First-principles data

crystal, case, method, remark, log10(rate on TiN(100) / rate on Si₃N₄) at 150 °C, log10(rate on TiN(100) / rate on Si₃N₄) at 250 °C
clean (100) face of TiN versus amorphous Si₃N₄ carrying 4.3 NH₂ and 4.3 NH groups per square nanometer, "initial uptake of RuO4 after the inhibitor 1,3-dimethylimidazol-2-ylidene (100 Pa; a layer with a one-molecule gap in each cell wherever it stays), precursor gas at 10 Pa", transition-state theory on optB88-vdW//r2SCAN+rVV10 (no better than guessing on published processes), "r2SCAN+rVV10 missed its lab check on sticking probabilities; first steps on ideal surfaces, not a film's selectivity; one patch of a glass that a learned potential made; the slab has a lower form; this approach missed its lab check on selectivity; uptake on TiN(100) may be too high", 7.9, 7.3